Calculations on AcBiSnO6 (P-31c, trigonal) with r2SCAN yield a bismuth 6s occupation number per atom of 1.0, an occupied Bi 6s band center relative to the valence band maximum of -8.18 eV, a bismuth 6p occupation number per atom of 1.1, an occupied Bi 6p band center relative to the valence band maximum of -3.47 eV, an actinium 6d occupation number per atom of 0.9 and an occupied Ac 6d band center relative to the valence band maximum of -2.03 eV.
Calculations on CaCo(SeO4)2 (R-3) with r²SCAN+U yield a cobalt 3d occupation number per atom of 7.2, an occupied Co 3d band center relative to the valence band maximum of -2.18 eV, a selenium 4p occupation number per atom of 1.4, an occupied Se 4p band center relative to the valence band maximum of -6.14 eV, an oxygen 2p occupation number per atom of 4.9 and an occupied O 2p band center relative to the valence band maximum of -3.07 eV.
Calculations on Sc8Ge3Se4S (R-3m, rhombohedral) with r2SCAN yield a selenium 4p occupation number per atom of 4.8, a band center ε_4p − EF of occupied Se states of -4.68 eV, a sulfur 3p occupation number per atom of 4.8 and a band center ε_3p − EF of occupied S states of -5.18 eV.
With r2SCAN, we obtain for Zr2GaN (R3m, rhombohedral) a zirconium 4d occupation number per atom of 2.8, a band center ε_4d − EF of occupied Zr states of -2.73 eV, a gallium 4s occupation number per atom of 1.2, a band center ε_4s − EF of occupied Ga states of -6.03 eV, a gallium 4p occupation number per atom of 2.2 and a band center ε_4p − EF of occupied Ga states of -2.28 eV.
Calculations on Ga2SbOCl7 (P21/m, monoclinic) with r²SCAN+rVV10 yield a gallium 4s occupation number per atom of 0.8, an occupied Ga 4s band center relative to the valence band maximum of -7.27 eV, a gallium 4p occupation number per atom of 0.8, an occupied Ga 4p band center relative to the valence band maximum of -2.75 eV, an antimony 5s occupation number per atom of 1.8 and an occupied Sb 5s band center relative to the valence band maximum of -6.30 eV.
Calculations on Ba5AgIn4 (P4/mmm, tetragonal) with r2SCAN yield an indium 5p occupation number per atom of 2.6 and a band center ε_5p − EF of occupied In states of -0.99 eV.
Calculations on La2Co2Ga2C (C2/m) with r2SCAN yield a gallium 4s occupation number per atom of 1.2, a band center ε_4s − EF of occupied Ga states of -6.46 eV, a gallium 4p occupation number per atom of 2.2, a band center ε_4p − EF of occupied Ga states of -2.12 eV, a carbon 2p occupation number per atom of 3.1 and a band center ε_2p − EF of occupied C states of -3.77 eV.
Calculations on Y2RhIr3Ga4 (P-4m2, tetragonal) with r2SCAN yield a gallium 4s occupation number per atom of 1.1, a band center ε_4s − EF of occupied Ga states of -7.23 eV, a gallium 4p occupation number per atom of 2.2 and a band center ε_4p − EF of occupied Ga states of -3.55 eV.
Calculations on ZrFeRhAl (F-43m) with r2SCAN yield a zirconium 4d occupation number per atom of 3.1, an occupied Zr 4d band center relative to the valence band maximum of -2.80 eV, an iron 3d occupation number per atom of 7.0, an occupied Fe 3d band center relative to the valence band maximum of -1.37 eV, a rhodium 4d occupation number per atom of 8.3 and an occupied Rh 4d band center relative to the valence band maximum of -3.27 eV.
Calculations on Ti2Ir5Ge (Pbam, orthorhombic) with r2SCAN yield a titanium 3d occupation number per atom of 2.8, a band center ε_3d − EF of occupied Ti states of -3.33 eV, an iridium 5d occupation number per atom of 8.0, a band center ε_5d − EF of occupied Ir states of -3.67 eV, a germanium 4s occupation number per atom of 1.4 and a band center ε_4s − EF of occupied Ge states of -10.46 eV.
Calculations on Ca2Ti2O5Se2 (C2/m, monoclinic) with r2SCAN yield a titanium 3d occupation number per atom of 2.0, an occupied Ti 3d band center relative to the valence band maximum of -5.29 eV, an oxygen 2p occupation number per atom of 5.0, an occupied O 2p band center relative to the valence band maximum of -4.38 eV, a selenium 4p occupation number per atom of 4.7 and an occupied Se 4p band center relative to the valence band maximum of -2.46 eV.
Calculations on Pu3ICl7 (P3m1, trigonal) with r²SCAN+rVV10 yield a plutonium 6d occupation number per atom of 1.5, a plutonium 5f occupation number per atom of 5.5, a band center ε_5f − EF of occupied Pu states of -1.10 eV, an iodine 5p occupation number per atom of 5.1, a band center ε_5p − EF of occupied I states of -4.07 eV and a chlorine 3p occupation number per atom of 5.3.
Calculations on C17H11BCl2F2N2O2 (P-1, triclinic) with r²SCAN+rVV10 yield an oxygen 2p occupation number per atom of 4.4, an occupied O 2p band center relative to the valence band maximum of -4.20 eV, a nitrogen 2p occupation number per atom of 3.6, an occupied N 2p band center relative to the valence band maximum of -5.83 eV, a chlorine 3p occupation number per atom of 5.0 and an occupied Cl 3p band center relative to the valence band maximum of -3.80 eV.
Calculations on Ni15Cu4Zn (P4/mmm, tetragonal) with r2SCAN yield a nickel 3d occupation number per atom of 8.9, a band center ε_3d − EF of occupied Ni states of -1.92 eV, a copper 3d occupation number per atom of 9.7, a band center ε_3d − EF of occupied Cu states of -3.11 eV, a zinc 3d occupation number per atom of 10 and a band center ε_3d − EF of occupied Zn states of -7.34 eV.
Calculations on Ca2AgZn3Al4 (P-4m2, tetragonal) with r2SCAN yield a silver 4d occupation number per atom of 9.8, a band center ε_4d − EF of occupied Ag states of -5.56 eV, a zinc 3d occupation number per atom of 9.9, a band center ε_3d − EF of occupied Zn states of -7.59 eV, an aluminum 3p occupation number per atom of 3.0 and a band center ε_3p − EF of occupied Al states of -2.61 eV.
With r2SCAN, we obtain for Ca4MgNb3N8 (R-3m, rhombohedral) a niobium 4d occupation number per atom of 3.0, a band center ε_4d − EF of occupied Nb states of -4.52 eV, a nitrogen 2p occupation number per atom of 4.4 and a band center ε_2p − EF of occupied N states of -3.63 eV.
With r2SCAN, we obtain for SrPt5Al2 (Immm) a platinum 5d occupation number per atom of 9.1, a band center ε_5d − EF of occupied Pt states of -3.39 eV, an aluminum 3p occupation number per atom of 2.1 and a band center ε_3p − EF of occupied Al states of -4.26 eV.
Calculations on Ba4RhI5 (C2/m) with r²SCAN+rVV10 yield a barium 5p occupation number per atom of 6.0, an occupied Ba 5p band center relative to the valence band maximum of -13.18 eV, a rhodium 4d occupation number per atom of 9.2, an occupied Rh 4d band center relative to the valence band maximum of -0.41 eV, an iodine 5p occupation number per atom of 5.7 and an occupied I 5p band center relative to the valence band maximum of -2.63 eV.
With r2SCAN, we obtain for LiSrCuF6 (P312, trigonal) a copper 3d occupation number per atom of 8.7, an occupied Cu 3d band center relative to the valence band maximum of -3.09 eV, a fluorine 2p occupation number per atom of 5.7 and an occupied F 2p band center relative to the valence band maximum of -1.81 eV.
Calculations on Sc4PdAg2Al (R-3m, rhombohedral) with r2SCAN yield a scandium 3d occupation number per atom of 1.8, a band center ε_3d − EF of occupied Sc states of -1.88 eV, a palladium 4d occupation number per atom of 9.3, a band center ε_4d − EF of occupied Pd states of -3.60 eV, a silver 4d occupation number per atom of 9.7 and a band center ε_4d − EF of occupied Ag states of -5.48 eV.
With r2SCAN, we obtain for BaYZn2Ge2 (P-3m1) a germanium 4s occupation number per atom of 1.6, a band center ε_4s − EF of occupied Ge states of -8.81 eV, a germanium 4p occupation number per atom of 3.9 and a band center ε_4p − EF of occupied Ge states of -2.51 eV.
Calculations on Be3(AsO4)2·2H2O (C2/c, monoclinic) with r2SCAN yield a hydrogen 1s occupation number per atom of 0.4, an occupied H 1s band center relative to the valence band maximum of -6.83 eV, an arsenic 4s occupation number per atom of 0.6, an occupied As 4s band center relative to the valence band maximum of -8.44 eV, an arsenic 4p occupation number per atom of 1.2 and an occupied As 4p band center relative to the valence band maximum of -4.61 eV.
With r2SCAN, we obtain for Rb2Sb4O11 (C2/m, monoclinic) an oxygen 2p occupation number per atom of 5.1 and an occupied O 2p band center relative to the valence band maximum of -1.98 eV.
With r²SCAN+rVV10, we obtain for Cs4InBr5 (I4, tetragonal) a cesium 5p occupation number per atom of 6.0, an occupied Cs 5p band center relative to the valence band maximum of -7.62 eV, an indium 5s occupation number per atom of 1.9, an occupied In 5s band center relative to the valence band maximum of -2.35 eV, an indium 5p occupation number per atom of 0.9 and a bromine 4p occupation number per atom of 5.7.